Calculated properties

We ran r2SCAN meta-GGA on hexagonal ScIr3B2 (No. 191) and found that its formation energy is -0.7 eV/atom.
We ran r2SCAN meta-GGA on the 121Sb nuclear gamma resonance (NGR) spectrum of monoclinic La3SbO3 (No. 12) and found that its isomer shift at Sb nuclei (InSb standard) is 1.25 mm/s, its eQV_zz(Sb) is -1.62 mm/s, its Vzz at the Sb nucleus is 3.70 ×10²¹ V/m² and its asymmetry parameter η of the Sb EFG tensor is 0.28.
When rhombohedral CoAuSe2 (No. 166) is calculated with r2SCAN meta-GGA, the ρλ along the worst axis is 719 ×10⁻¹⁶ Ω m².
We ran r2SCAN meta-GGA on tetragonal Ba5Pt2Ag (No. 140) and found that its reflectivity (450 nm) is 34 %, its reflectivity (550 nm) is 47 %, its reflectivity (633 nm) is 47 % and its reflectivity (650 nm) is 49 %.
We ran HSE06 hybrid DFT on tetragonal Co3FeN4 (No. 121) and found that its computed band gap in one spin channel is 0.79 eV.
We ran r2SCAN+rVV10 on triclinic C7H6CuMo2N4O7 (No. 2) and found that its in-plane electron effective mass is 31 m₀, its electron density-of-states effective mass is 11 m₀, its conduction band effective density of states Nc at 300 K is 8.6e+20 per cm³, its gap to the next-higher conduction band in the same spin channel is 0.01 eV, its effective mass of a hole (m*h) is 43 m₀ and its mh* (DOS) is 16 m₀.
When Mo3Te2Se4 (P3m1) is calculated with r2SCAN+rVV10 shifted to the HSE06 gap, the refractive index for 589 nm light polarised normal to the c axis is 4.60 and the RI at 589 nm (along c) is 3.61.
When cubic HfV4Mo (No. 216) is calculated with r2SCAN meta-GGA, the n(Hf 5d) per atom summed over filled states is 3.1, the hafnium 5d band centre (filled states only, Fermi level at zero) is -1.39 eV, the n(V 3d) per atom summed over filled states is 4.0, the vanadium 3d band centre (filled states only, Fermi level at zero) is -1.15 eV, the n(Mo 4d) per atom summed over filled states is 5.3 and the molybdenum 4d band centre (filled states only, Fermi level at zero) is -1.46 eV.
We ran r2SCAN meta-GGA on monoclinic Ti2Nb4Ga3C3 (No. 15) and found that its mean Ti Bader volume is 9.6 Å^3, its mean Nb Bader volume is 13.8 Å^3, its mean Ga Bader volume is 20.0 Å^3 and its mean C Bader volume is 11.7 Å^3.
We ran r2SCAN meta-GGA on orthorhombic Mg6FeVO8 (No. 65) and found that its average iron spin moment with its induced spin polarisation included is 3.88 μB and its average vanadium spin moment with its induced spin polarisation included is 2.94 μB.
We ran r2SCAN meta-GGA on hexagonal Zr3Ni2PtAl3 (No. 189) and found that its mean atomic volume is 17 Å^3/atom.
We ran r2SCAN meta-GGA on CrMnRhGe (F-43m) and found that its magnetic moment per atom is 0.4 μ_B/atom.
When tetragonal Cs9AlO4 (No. 140) is calculated with r2SCAN+rVV10, the Al–O nearest-neighbor distance is 1.80 angstrom, the Cs–O nearest-neighbor distance is 2.86 angstrom and the distance between nearest cesium atoms is 3.99 angstrom.
When monoclinic Zr2TiNi3PdAs4 (No. 6) is calculated with r2SCAN meta-GGA, the ρλ along the worst axis is 134 ×10⁻¹⁶ Ω m².
When tetragonal TaNi4Al5 (No. 123) is calculated with r2SCAN meta-GGA, the ε1 at 633 nm is -3.8 and the optical dielectric constant (imaginary part, 633 nm) is 17.
When orthorhombic LaY2Mg3RhIr2 (No. 38) is calculated with r2SCAN meta-GGA (remark: metallic, and in good metals electrons carry most of the heat), the B/G is 2.56, the longitudinal acoustic velocity is 4.22 km/s, the shear-wave speed cs is 2.14 km/s, the average sound speed v_avg is 2.39 km/s, the TD is 258 K and the minimum lattice contribution to the thermal conductivity is 0.62 W m-1 K-1.